{"formula": "HfO2 in the polar orthorhombic Pca2_1 structure with Y replacing 3.12% and Sc replacing 3.12% of the cations, charge-balanced by vacancies on 1.56% of the O sites", "case": "stress-free, one quasi-random Hf30YScO63 cell, uniform polarization reversal with oxygen crossing the cation planes, through Pbcm", "xc": "LDA", "remark": "the same calculation in r2SCAN+rVV10 missed its lab check; real films switch at far lower fields", "intrinsic coercive field from the maximum slope of the switching path, forward [MV/cm]": 19.7, "theoretical intrinsic coercivity from the steepest slope of the polarization-reversal path, backward [MV/cm]": 19.6}
{"formula": "α-GaN", "case": "Mn-for-Ga substitution, neutral, 4 unpaired electrons, 1e20 defects/cm³, averaged over directions", "xc": "PBEsol (partly with r2SCAN force constants) + T-matrix and Boltzmann transport", "remark": "the same calculation in r2SCAN missed its lab check; leaves out scattering by the defect's spin or reorientation; from a small supercell, whose images affect the defect strongly; sensitive to a small gap between the defect's levels", "k_L (T = 300 K, boundary scattering length 20 nm) [W/(m·K)]": 17.7, "k_L (T = 300 K, boundary scattering length 100 nm) [W/(m·K)]": 41.6, "k_L (T = 300 K, boundary scattering length 1000 nm) [W/(m·K)]": 80.4}
{"formula": "IrBi2", "sg": "P21/c", "case": "r2SCAN structure, axes b < a < c", "xc": "r2SCAN + SOC", "remark": "without dispersion, so weakly bound layers or chains may lie too far apart; its Fermi surface is small, so slight doping could change this greatly", "average Fermi velocity [×10⁵ m/s]": 2.72}
{"formula": "NiSi2", "case": "{100}-microfaceted close-packed step (A step) on the (111) surface, fluorite structure, unreconstructed, terrace ending in a whole Si-Ni-Si layer, one layer high, from the vicinal (335) surface with terraces 12.1 Å wide, second lowest-energy edge termination in PBEsol at midway chemical potentials, whose least coordinated atom is Si with 5 neighbours, with 1 more Si atom per period than the crystal and its terraces would have", "xc": "PBEsol", "relaxation-induced lowering of the step energy E_step per repeat unit along the edge [meV]": 162, "number of missing neighbors within 2.80 Å per step period, in excess of those of the terraces": 2.67, "step-edge repeat length [angstrom]": 3.81, "step height [angstrom]": 3.11}
{"formula": "one In atom on free-standing graphene with a Stone-Wales defect", "case": "where it lands", "xc": "r2SCAN+rVV10", "remark": "this method missed its lab check; the atom heals the defect", "normal distance to the central plane of the 2D layer [angstrom]": 2.51}
{"formula": "BaIrGe3", "sg": "No. 107", "case": "r2SCAN structure", "xc": "HSE06 + Boltzmann transport with a constant relaxation time", "remark": "the same calculation in r2SCAN missed its lab check on Hall coefficients for a constant mean free path; the mean Hall coefficient's sign depends on the scattering that is assumed", "ordinary R_H at 295 K (H ∥ a, low-field limit, negative if electron-like) [×10⁻¹⁰ m³/C]": 2.18, "low-field ordinary Hall coeff. (295 K, B ∥ c, n-type negative) [×10⁻¹⁰ m³/C]": 5.15, "ordinary Hall coefficient R_0 in the weak-field limit at 295 K, averaged over directions (negative for electron-like carriers) [×10⁻¹⁰ m³/C]": 3.17}
{"formula": "Cd3In", "sg": "No. 221", "xc": "RPBE + Boltzmann transport", "remark": "the same calculation in r2SCAN missed its lab check; the lattice has imaginary phonons at 295 K in one or more functionals", "phonon-limited electrical resistivity at 295 K [μΩ-cm]": 14.2, "phonon-limited electrical resistivity at 373 K [μΩ-cm]": 18.0, "phonon-limited electrical resistivity at 673 K [μΩ-cm]": 32.6}
{"formula": "oxygen-deficient, yttrium-doped ZrO2 in the polar Pca21 structure (compensating vacancies on 1.56% of O sites, dopants on 6.25% of cation sites and filling adjacent cation layers one by one along the c axis)", "case": "stress-free, Zr30Y2O63 cell", "xc": "r2SCAN+rVV10", "remark": "not checked against measurements", "bulk modulus K (VRH) [GPa]": 213, "modulus of rigidity (Hill average) [GPa]": 97}
{"formula": "polar orthorhombic (Pca21) HfO2", "case": "(001) film at -2% biaxial strain", "xc": "r2SCAN+rVV10", "cell volume normalised by the number of cation sites [Å3]": 32.21, "average polar anion displacement relative to the fluorite structure [angstrom]": 0.300, "in-plane film stress, averaged over the two in-plane directions (tensile > 0) [GPa]": -10.7}
{"formula": "reaction Al(iPr-amd)Cl* → AlCl* + iPr-amd* on Al-terminated θ-CuAl2(001)", "case": "iPr-amd: N,N'-diisopropylacetamidinate", "xc": "r2SCAN+rVV10//rev-vdW-DF2", "remark": "the same calculation in rev-vdW-DF2 missed its lab check", "E_TS − E_IS, with the adsorbed reactant as initial state [eV]": 0.92}
{"formula": "an extra Mg atom in hydrogenated amorphous silicon carbonitride (SiCN:H) with 39% H", "case": "charge +2, mean over cells' lowest sites", "xc": "r2SCAN", "remark": "the glass is a bond-switching model", "Bader charge of Mg [e]": 1.73, "net magnetic moment (spin) [Bohr magnetons]": 0}
{"formula": "pair of neutral C and Zn atoms in vacuum", "case": "lowest electronic state found, positive if the Zn end is positive", "xc": "scalar-relativistic r2SCAN", "dipole moment μ at an interatomic distance of 0.125 Å [D]": -0.34, "dipole moment μ at an interatomic distance of 0.15 Å [D]": 0.02, "dipole moment μ at an interatomic distance of 0.2 Å [D]": 0.12, "dipole moment μ at an interatomic distance of 0.25 Å [D]": -0.14, "dipole moment μ at an interatomic distance of 0.3 Å [D]": -0.49, "dipole moment μ at an interatomic distance of 0.35 Å [D]": -0.87}
{"formula": "one Zn atom on free-standing monolayer h-BN with a six-atom hole (one ring) whose 6 rim atoms each carry one H", "xc": "rev-vdW-DF2 on r2SCAN+rVV10 geometries", "remark": "the same calculation in r2SCAN+rVV10 missed its lab check", "−ΔE_ads at the most stable site, relative to the free atom [eV]": 0.11, "transition-state energy relative to the isolated atom, for passage through the sheet [eV]": 1.39, "energy at the global minimum site vs. adatom on the pristine sheet [eV]": 0.01, "transition-state energy for passing through the sheet, relative to an adatom on the pristine sheet [eV]": 1.51}
{"formula": "gas-phase dissociative electron attachment e⁻ + SiMe3(NMe2) → SiMe3 + NMe2⁻", "xc": "B2GP-PLYP-D3(BJ)//ωB97X-D3(BJ)", "remark": "not checked against measurements", "thermodynamic threshold energy at 0 K [eV]": 3.58}
{"formula": "bare Ir(111)", "case": "etch step CCl4(g) → CCl (on 1 Ir) + Cl (on 1 Ir) + 2 Cl (each on 3 Ir) (CCl4 breaking its C-Cl bond), 1.02 nm² cell", "xc": "r2SCAN+rVV10", "remark": "not checked against measurements", "binding energy of the reactant on the surface before reaction (negative if bound) [eV]": -0.91, "reaction energy with the separated reactants as the zero of energy [eV]": -3.99}
{"formula": "4H-SiC(0001) with all other sites capped by H", "case": "reaction Al(CH3)3(g) → Al(CH3)2* + CH3* (dissociative adsorption) at two neighbouring top atoms (bare Si and bare Si), 0.98 nm² cell", "xc": "r2SCAN+rVV10", "formed Al-Si bond length in the final state (FS) [angstrom]": 2.53, "formed C-Si bond length in the final state (FS) [angstrom]": 1.88}
{"formula": "a-Ga-Zn-O (cation ratio Ga:Zn = 5:1)", "case": "Ga atom (neighbours O at 1.79, 1.84 and 1.90 Å; nearest metal Ga at 2.66 Å; 2.11 Å from the defect) with the most spin in its sphere at an O vacancy (charge +1; the missing O was bonded to 3 Ga; nearest metals Ga at 1.9 Å, Ga at 2.1 Å, Ga at 2.4 Å, Ga at 2.4 Å and Ga at 3.2 Å)", "xc": "r2SCAN", "remark": "not checked against measurements; a learned potential made the glass; this method's Ga and In couplings were 30 to 70% too small in two measured radicals; the isotropic part lacks core polarization; this form is never the stable one in HSE06", "Fermi contact term of the ⁶⁹Ga nucleus [MHz]": 1086, "smallest-magnitude principal value of the ⁶⁹Ga hyperfine tensor [MHz]": 1019, "⁶⁹Ga HFC tensor principal value of intermediate magnitude [MHz]": 1022, "⁶⁹Ga HFC tensor principal value of greatest magnitude [MHz]": 1215}
{"formula": "NbNiB", "sg": "No. 63", "case": "r2SCAN structure, axes c < a < b", "xc": "HSE06", "ballistic conductance per unit area across the (111) plane [×10¹⁵ S/m²]": 0.419}
{"formula": "a-Ga-Zn-O (cation ratio Ga:Zn = 1:5)", "case": "Zn atom (bonded to 4 O at 1.93 to 2.08 Å), defect-free, quenched sample 2", "xc": "r2SCAN", "remark": "such values missed their lab check; a learned potential made the glass", "electric quadrupole interaction constant C_Q(⁶⁷Zn) [MHz]": 18.5, "quadrupolar asymmetry": 0.43}
{"formula": "amorphous mixed oxide of indium, gallium and zinc in the atomic proportions 2:2:1", "case": "In atom (bonded to 5 O; 2.74 Å from the defect) at interstitial H (charge -1; as H on metal; nearest metals Ga at 1.6 Å, In at 2.7 Å, Zn at 2.8 Å, In at 3.1 Å and Ga at 3.5 Å)", "xc": "r2SCAN", "remark": "not checked against measurements; a learned potential made the glass; usually not the lowest form at this charge; includes a lasting rearrangement of the glass; without the cell's charged background, about 0.2 eV higher per unit of positive charge; with the core hole its sign may differ", "initial-state In 1s core-level binding energy shift relative to the In average in the defect-free film [eV]": 0.41, "change in the atom's initial-state In 1s binding energy on introducing the defect [eV]": -0.04}
{"formula": "the reaction Al(C2H5)3* + RuCl2(CO)3* → Al(C2H5)3Cl* + RuCl(CO)3* on Al-terminated RuAl(100)", "xc": "optB88-vdW//rev-vdW-DF2", "remark": "this method puts whole depositions too far uphill; a pose with a barely broken bond is lower", "energy change of the surface reaction, each species adsorbed on its own [eV]": -0.44}
{"formula": "CH3O adsorbed on Ru(0001) precovered with 1.3 (EtCp) per nm²", "case": "1.59 nm² cell", "xc": "rev-vdW-DF2", "remark": "this method missed its lab check on clean surfaces", "ΔE_form with CH4, H2O and H2 gases as the energy reference [eV]": 0.46}
{"formula": "Li3Tl", "sg": "No. 225", "case": "r2SCAN structure", "xc": "HSE06 + Boltzmann transport with a constant mean free path", "remark": "the same calculation in r2SCAN missed its lab check", "effective carrier density derived from the magnitude of the averaged Hall coefficient at 295 K [×10²² cm⁻³]": 10.0, "μ_H(295 K) per nm of mean free path [cm²/(V s)]": 0.605}
{"formula": "clean (110) surface of molybdenum", "case": "GaCl3 adsorbed on a full inhibitor layer of aniline (bound by aniline → C6H6N* + ½ H2; 2.6 per nm²), less one molecule per cell,, 1.54 nm² cell, gas at 10 Pa", "xc": "transition-state theory on rev-vdW-DF2//r2SCAN+rVV10", "remark": "not checked against measurements; with estimated vibrations", "common logarithm of the fraction of sites occupied by the intact molecule at equilibrium at 250 °C, disregarding reactions": -0.1}
{"formula": "Ga-doped 3C-SiC (F-43m) with 3.7% of the C sites substituted (1.8×10²¹ cm⁻³)", "case": "periodic array of neutral dopants, at the undoped r2SCAN lattice, no spin-orbit coupling", "xc": "HSE06 on r2SCAN geometries", "remark": "not checked against measurements; one dopant per cell can't show mixed charge states", "free carriers per dopant in the host bands": 0.00}
{"formula": "polar orthorhombic (Pca21) ZrO2 with Al on 3.12% of the cation sites and Ta on 3.12% of the cation sites", "case": "stress-free, one quasi-random Zr30AlTaO64 cell", "xc": "HSE06 on r2SCAN+rVV10 geometries", "remark": "not checked against measurements", "theoretical energy gap (counting any defect levels) [eV]": 5.19}
{"formula": "N_O defect in amorphous InGaZnO4 with a low mass density of 5.53 g cm⁻³", "case": "at an O site originally bonded to Zn at 1.98 Å, In at 2.15 Å, In at 2.40 Å, In at 2.40 Å, Fermi level at the conduction band minimum, against ½N2 and ½O2", "xc": "DD-PBE0", "remark": "a learned potential made the glass; not checked against measurements, and a related check on crystals missed; one site in one model", "formation energy at charge +1 [eV]": 5.09, "formation energy at charge -1 [eV]": 3.54}
{"formula": "extra Au atom on the surface of free-standing puckered monolayer GeSe", "xc": "HSE06", "remark": "not checked against measurements", "binding energy of the free neutral atom to the sheet (positive if bound) [eV]": 1.36}
{"formula": "amorphous In-Ga-Zn oxide (In:Ga:Zn = 10:1:1)", "case": "O atom (neighbours In at 2.10 Å (which has 5 O), In at 2.10 Å (5 O), In at 2.19 Å (6 O)), defect-free, quenched sample 2, 1 eV broadening, energy scale calibrated to ZnO's measured peak", "xc": "LAK with a full core hole on r2SCAN geometries", "remark": "not checked against measurements; a learned potential made the glass", "peak absorption cross section at the oxygen K edge (1st peak out of 4) [Mb]": 0.82, "maximum cross-section σ_max of O K-edge absorption peak 2 of 4 [Mb]": 0.74, "peak absorption cross section σ_peak at the oxygen K edge (3rd peak out of 4) [Mb]": 0.90, "σ_peak (O K-edge, peak 4 of 4) [Mb]": 0.30}
{"formula": "SiH(OH)2-GeH3 + H2O2 reaction in water (Si–Ge bond oxidation, cluster model of SiGe)", "case": "3 further explicit waters, etchant at 1 mol/L, an alternative to the lowest path found, multistep oxidation", "xc": "r2SCAN-D4/SMD//B3LYP-D4", "remark": "this method missed its lab check; ωB97M-V's barriers for Ge and SiGe are far above those from measured etch rates", "Δ‡G at 25 °C (greatest increase from the reactants or any preceding local minimum) [kJ/mol]": 61.9}
{"formula": "Pca2_1 ZrO2 (001) slab in vacuum (6 cation layers)", "case": "polar axis c, 1×2 cell, with 2 × (OH⁻ added on the positive face and H⁺ added on the negative face), doped with 2 Al for Zr and 1 O vacancy per 53 Å² cell, dopants in the outermost cation layer at the polarization's negative face", "xc": "r2SCAN+rVV10", "remark": "not checked against measurements; includes a lasting rearrangement of the host; sensitive to the arrangement of H", "E_vac offset change vs. undoped film (P+ face minus P− face) [eV]": -1.02}
{"formula": "B substituting for Si at the coincidence interface of C54 TiSi2(001) with Si-terminated 3C-SiC(111)", "case": "one solute atom per 0.59 nm², matched at 3:7 surface cells, rotated by 10.7°, SiC strained by 1.6% and 1%, with a the shortest axis and c the longest", "xc": "PBEsol", "remark": "the same calculation in r2SCAN missed its lab check; an idealized interface, with no sites tried inside the SiC; includes a transfer of charge that parted faces wouldn't have", "solute-induced change in the work of separation per solute atom in the Rice-Wang model, solute on the SiC side after fracture (negative = embrittling) [eV]": -0.87}